| Formula | Case | Functional | Remark | Metastable transition level (4+/5+) above Ev [eV] | Metastable transition level (4+/5+) below Ec [eV] | Metastable transition level (3+/4+) above Ev [eV] | Metastable transition level (3+/4+) below Ec [eV] |
|---|---|---|---|---|---|---|---|
| anatase TiO2 | Y_Ti-N_O pair | HSE | N_O–Y_Ti(+4) has rearranged away from the named sites; N_O–Y_Ti(+4) may not be converged; the host may rearrange around N_O–Y_Ti(+4) | 0.73 | 2.92 | 2.14 | 1.51 |